Simulation summary

According to HSE06 on r2SCAN geometries, a Ga atom (bonded to 5 O; to 4 O without the defect; 3.51 Å from the defect) at an O vacancy (charge +2; the missing O was bonded to 3 Ga; nearest metals Ga at 1.7 Å, Ga at 1.9 Å, Zn at 3.1 Å, Zn at 3.3 Å and Ga at 3.4 Å) in amorphous In-Ga-Zn oxide (In:Ga:Zn = 1:3:2) (remark: such values missed their lab check; a learned potential made the glass; includes a lasting rearrangement of the glass) has a quadrupole coupling C_Q of ⁷¹Ga of -12.2 MHz.